Computed values

[r²SCAN] Ge2 Ni1 (space group Cmce): density = 7.62 g/cm³, energy above competing phases = 89 meV/atom, cohesive energy = 4.22 eV/atom, states at Fermi level = 0.37 per eV per atom
[r²SCANh] C1 Hf23 N16 O23 U1 (space group Pm): density = 9.16 g/cm³
[r²SCAN+rVV10] S1 Ta2 (space group P4/nmm): density = 12.90 g/cm³, cohesive energy = 7.28 eV/atom, states at Fermi level = 0.612 per eV per atom
[r²SCAN] Li4 Mg4 Sr1 (space group I4/mmm): density = 1.59 g/cm³, energy above competing phases = 75 meV/atom, cohesive energy = 1.65 eV/atom, states at Fermi level = 0.51 per eV per atom
[r²SCAN] B1 Bi18 In5 Zr30 (space group P3̄1m): density = 9.53 g/cm³, energy above competing phases = 12 meV/atom, cohesive energy = 4.74 eV/atom, states at Fermi level = 0.39 per eV per atom
[r²SCAN] Be3 Cu2 Ni4 Si3 (space group P3̄m1): density = 6.49 g/cm³, energy above competing phases = 39 meV/atom, cohesive energy = 4.67 eV/atom, states at Fermi level = 0.26 per eV per atom
[r²SCAN] Th3AsSe2 (space group Immm): density = 9.68 g/cm³, energy above competing phases = 0 meV/atom, cohesive energy = 5.98 eV/atom, states at Fermi level = 0.67 per eV per atom
[r²SCAN] Cs3Na2Ti8O18 (space group C2/m): density = 4.00 g/cm³, cohesive energy = 5.99 eV/atom, states at Fermi level = 0.133 per eV per atom
[r²SCAN+rVV10] O16 Sn2 Ti3 W2 (space group Aea2): density = 6.45 g/cm³, cohesive energy = 6.25 eV/atom
[r²SCAN] Mn1 O4 Ti1 (space group Cmmm): density = 4.70 g/cm³, energy above competing phases = 20 meV/atom, cohesive energy = 5.86 eV/atom
[r²SCAN] Ca2AlAsO6 (space group P21/c): density = 4.59 g/cm³, energy above competing phases = 71 meV/atom, cohesive energy = 5.46 eV/atom
[r²SCAN+rVV10] O3 Sb1 Tl1 (space group P6₃22): density = 7.22 g/cm³, energy above competing phases = -82 meV/atom, cohesive energy = 4.17 eV/atom
[r²SCAN+rVV10] Ca1 Cl1 N1 Sr1 (space group P2₁/m): density = 3.56 g/cm³, energy above competing phases = 12 meV/atom, cohesive energy = 4.38 eV/atom
[LDA] Pt9Au5GeB2 (space group P31m): density = 18.92 g/cm³, energy above competing phases = 71 meV/atom, states at Fermi level = 0.42 per eV per atom
[r²SCAN] Li2CaSn2Te4 (space group R-3m): density = 4.97 g/cm³, cohesive energy = 3.21 eV/atom
[r²SCAN] Ga15 N15 O1 Rh1 (space group Cm): density = 6.17 g/cm³, energy above competing phases = 112 meV/atom, cohesive energy = 4.42 eV/atom
[r²SCAN+rVV10] Se5 Sn2 Sr3 (space group C2): density = 5.03 g/cm³, energy above competing phases = 37 meV/atom, cohesive energy = 4.21 eV/atom
[HSE06] Ag1 Cu15 Gd16 O48 (space group C2/m): density = 8.18 g/cm³, energy above competing phases = 136 meV/atom
[r²SCAN] C5 Sb1 Ti6 (space group P6₃/mmc): density = 5.58 g/cm³, energy above competing phases = 9 meV/atom, cohesive energy = 6.63 eV/atom, states at Fermi level = 0.19 per eV per atom
[r²SCAN] Al2SnS4 (space group I422): density = 3.15 g/cm³, energy above competing phases = 58 meV/atom, cohesive energy = 4.17 eV/atom
[r²SCAN] monoclinic Ta₆S: density = 15.16 g/cm³, energy above competing phases = 2 meV/atom, cohesive energy = 7.50 eV/atom, states at Fermi level = 0.55 per eV per atom [experiment: density = 15.18 g/cm³ (X-ray density)]
[r²SCAN] LaIrGa2 (space group Cmcm): density = 9.58 g/cm³, cohesive energy = 4.97 eV/atom, states at Fermi level = 0.714 per eV per atom
[r²SCAN] kravtsovite (PdAg₂S): density = 8.46 g/cm³, energy above competing phases = 38 meV/atom, cohesive energy = 3.39 eV/atom, states at Fermi level = 0.10 per eV per atom
[r²SCAN] Na2 Rb1 (space group P6/mmm): density = 1.33 g/cm³, energy above competing phases = 49 meV/atom, cohesive energy = 0.92 eV/atom, states at Fermi level = 0.56 per eV per atom